Calculated properties

Ti3V2N4 (space group No. 12), (001)-oriented surface, 12.4 Å slab / DFT (LDA) / calculated energy band gap 0.0 eV
Y3ZnGa2 (space group P4/mmm), (110) surface, 7.4 Å film / DFT-HSE06 / calculated energy band gap 0.0 eV
LaSbO2Te (space group No. 107) / RS-DDH / calculated energy band gap 1.2 eV
ordered In0.5Ga1.5S3 (space group No. 1) / HSE03 / calculated energy band gap 2.7 eV
Fe4CoAl, (110) slab, about 8 Å thick, with tin in place of the outermost aluminum / DFT-r2SCAN / calculated energy band gap 0.0 eV
Y2IrSi2 (space group No. 12) / DFT-HSE06 / calculated energy band gap 0.0 eV
MgAg2SiTe2S2 (space group No. 5) / DFT-r2SCAN / calculated energy band gap 1.5 eV
HfZrS3Se (space group No. 12), 2D slab, 3 layers thick / HSEsol / calculated energy band gap 1.4 eV
Cs2CeCl6 (space group No. 164) / DFT-HSE06 / calculated energy band gap 3.4 eV
Hf3Co (space group No. 63) / r2SCAN+rVV10 / calculated energy band gap 0.0 eV
TiTaMoRh (space group No. 216), (110)-oriented surface, 11.1 Å slab / HSEsol+SOC / calculated energy band gap 0.0 eV
KBiSTe (space group R3m), (11-20) surface, 4.3 Å film / HSE12 / calculated energy band gap 2.9 eV